DFT results

tetragonal Sc2YAlN4 (P4/mmm) by PET-OMAD-S (machine-learned potential) => formation energy from the elements -1.71 eV per atom
orthorhombic HfSnO4 (Cmmm) by PBE (remark: without LO-TO splitting) => ω_max(Γ) 738 cm⁻¹
cubic PdSi (Fm-3m), at 1.5 GPa by WC (remark: doubtful: it includes the strain energy of another functional's geometry) => enthalpy relative to the Pnma phase 471.4 meV atom⁻¹
rhombohedral ScGa3B3 (R3m) by PBEsol => density of states within about 0.2 eV of the Fermi energy 0.354 states/eV per atom
tetragonal La2CoO4 (I4/mmm), -1% biaxial strain in the (001) plane by PBEsol => unit cell dimension a 3.729 Å, c 12.77 Å, calculated density 7.493 g cm⁻³, average distance from each atom to its closest neighbor 2.123 Å, shortest Co–X distance (X in the first shell) 1.865 Å, longest Co–X distance (X = first-shell neighbor) 1.865 Å
RbKCa2F6 (Fm-3m), +2% uniaxial strain along [001] by HSE06@PBE => theoretical lowest direct bandgap 8.483 eV
Zr2Rh2BiSb (R3m), +1.5% uniaxial strain along [0001] by PBE => unit cell dimension a 4.490 Å, c 22.49 Å, calculated density 9.122 g cm⁻³, average distance from each atom to its closest neighbor 2.747 Å, shortest Bi–X distance (X in the first shell) 2.788 Å, longest Bi–X distance (X = first-shell neighbor) 2.832 Å
hexagonal ZrN (P6_3/mmc) by AM05 => density of states within about 0.2 eV of the Fermi energy 0.263 states/eV per atom
monoclinic GeSiN2O (P2_1), +1.5% biaxial strain in the (100) plane by HSEsol => theoretical bandgap 4.95 eV
tetragonal SrCaNb2O6 (P4/mmm) by PBE => calculated density 5.154 g cm⁻³, average distance from each atom to its closest neighbor 2.186 Å, unit cell dimension a 5.711 Å, c 4.045 Å, average Nb-site bond length (6 nearest neighbors) 2.020 Å
tetragonal Pb2ZrTiO6 (P4mm), +2% uniaxial strain along [100], other dimensions held by PBE => theoretical lowest direct bandgap 2.401 eV
tetragonal Rb4Cu3VF12 (I4/mmm) by PBE+U => largest local magnetic moment (spin contribution) 1.910 μB
TaSe2, sheet by PBE => lowest ω_opt(Γ) (< 0 if imaginary) 130.3 cm⁻¹
Cu2OSe (R-3m) by revPBE => volume per atom 13.6 Å³ per atom
orthorhombic CsPbBr3 by HSEsol => theoretical lowest direct bandgap 3.768 eV
monoclinic Fe7Co (P2/m), -3% uniaxial strain along [010] by MEAM (force field) => energy relative to the unstrained structure 7.703 meV atom⁻¹, uniaxial stress (tension positive) -6.836 GPa
Cr2OTeI2 (Pmm2) by HSE06 => net magnetization 1.04 μB/atom
monoclinic Pb7S6Se (C2/m), +2% uniaxial strain along [001], other dimensions held by r2SCAN (remark: doubtful) => electron effective mass 0.17 m_0
rhombohedral ZrTiN2 (R-3m) by r2SCAN => density of states within about 0.2 eV of the Fermi energy 0.337 states/eV per atom
rutile TiO2 (P42/mnm) by HSEsol => theoretical bandgap 3.28 eV [experiment: band gap 3.03 eV (rutile, direct forbidden)]
GeBi2Se2Te2, sheet by PET-OMat-S (machine-learned potential) (remark: without LO-TO splitting) => ω_max(Γ) 164 cm⁻¹
tetragonal SnGeC14 (P-4m2) by PBEsol => theoretical bandgap 1.55 eV
W2SSe3, sheet, +2% uniaxial strain in its plane, at right angles to a shortest lattice vector by GFN1-xTB (tight binding) => theoretical lowest direct bandgap 1.941 eV
Ba2ZrTiO6 (P4/mmm), +1% uniaxial strain along [001] by r2SCAN => average transverse strain -0.230 %
orthorhombic CdGeAs2 (Aem2), +0.8% biaxial strain in the (100) plane by PET-MAD-S 1.6 (machine-learned potential) => energy relative to the unstrained structure 1.161 meV atom⁻¹, mean in-plane stress (negative in compression) 0.886 GPa
SnSiS4 (P2/m) by PBE0@PBE => theoretical bandgap 2.00 eV
cubic Co2SiO4 (Fd-3m) by PBE => density of states within about 0.4 eV of the Fermi energy 0.595 states/eV per atom, spin polarisation in the vicinity of the Fermi level -97.95 %, largest local magnetic moment (spin contribution) 2.593 μB [experiment: Co2SiO4 (olivine, Pnma): ordered moment 3.3 μB (for Co, neutron diffraction)]
ZrMoS4 (P-6m2) by LDA => formation energy from the elements -1.21 eV per atom
trigonal InGa3Se3S (P3m1) by SevenNet-l3i5+D3(BJ) (machine-learned potential) => c44 5.30 GPa
hexagonal TaAl (P-6m2) by PET-OMat-S (machine-learned potential) => volume per atom 17.2 Å³ per atom
tetragonal HgAl2Te4 (I-4) by LAK (remark: doubtful: it includes the strain energy of another functional's geometry) => formation energy from the elements -0.38 eV per atom
cubic ZnTe (F-43m) by PBEsol => Hill shear modulus 24.30 GPa, modulus of elasticity (Hill average) 62.81 GPa, c11 71.22 GPa, c12 39.91 GPa, c44 32.64 GPa [experiment: shear modulus 23.5 GPa, Young's modulus 61.3 GPa (bulk sample, nanoindentation), C11 71.3 GPa (cubic), C12 41 GPa (sphalerite, single crystal), C44 31.2 GPa (cubic)]